First-principles data

TiCo2Be (Fm-3m) by SevenNet-0 (machine-learned potential) => B<sub>0</sub> 172 GPa
KLiTa<sub>2</sub>O<sub>6</sub> (R3), at 3 GPa by HSE06@PBE => computed min. direct gap 4.817 eV